Computed values

Crystal; Space group; System; Method; Remark; Result
kesterite Cu2ZnGeS4; I-4; +1.5% biaxial strain in the (110) plane; r²SCAN; -; "energy relative to the unstrained cell 4.021 meV/atom; mean in-plane stress, positive in tension 2.291 GPa"
monoclinic NaTlSe2S; Cm, no. 8; -; GGA-PBEsol; -; "transverse speed of sound in a polycrystal 1.317 km/s; elastic Debye temperature 147.4 K"
ZrTi2Pt3GeSi2; Cm; -; HSE; -; calculated band gap 1.74 eV
GaAlB2P4; Amm2; -; r²SCAN; without LO-TO splitting; top optical phonon 677 cm⁻¹
In3BN2P2; P-4m2; +1.5% biaxial strain in the (001) plane; HSE; without LO-TO splitting; top optical phonon 655 cm⁻¹
triclinic CsTaOI3Br; P1, no. 1; -; SevenNet-l3i5+D3(BJ) (machine-learned potential); -; energy of formation -1.54 eV per atom
trigonal Pb5Ge4Si3; P3m1, no. 156; -; GGA-PBEsol; -; calculated band gap 0.00 eV
Hg4CdSe2Te3; Imm2; -; SOGGA; -; volume 31.7 Å³ per atom
rhombohedral indium gallium zinc oxide; R3m, no. 160; -2% axial strain in the [0001] direction; GGA-PBEsol; -; "lowest optical phonon at the zone centre (negative if imaginary) 87.43 cm⁻¹; mean lattice thermal conductivity at 300 K 19.61 W/(m K); lattice thermal conductivity across the c axis at 300 K 21.34 W/(m K); mean lattice thermal conductivity at 300 K with a single isotope of each element 19.97 W/(m K)"
triclinic Zr3Cu2AuGa3Sn3; P-1, no. 2; -; LDA (VWN); -; calculated band gap 0.00 eV
YBi3Se4F4; P3m1; -; DD-RSH-CAM; -; calculated band gap 2.62 eV
Ti6GeSi; P-6m2; -; GGA-PBEsol; -; volume 15.3 Å³ per atom